| Compound | Space group | Theory | Energy of formation [eV/atom] |
|---|---|---|---|
| K2Mg4Cd13 | R3m | r²SCAN | -0.1 |
| NaMnB2O5 | P-1 | r2SCAN+U | -2.4 |
| rhombohedral Al1 O6 Sc3 | R-3 | PBE | -3.4 |
| rhombohedral Ni1 O6 Sr2 U1 | R-3 | r2SCAN+U | -2.9 |